crystal; space group; case; theory; result
Ba2Ir3As4; Fmmm; 193Ir Mössbauer spectrum; r²SCAN; average Mössbauer isomer shift (IS) referenced to iridium metal -0.56 mm/s
CsTbTe4; P4/nbm, no. 125; -; r2SCAN+rVV10 shifted to the HSE06 gap; "refractive index at 589 nm (E ⊥ c) 4.50; refractive index at 589 nm for light polarized along c 2.63"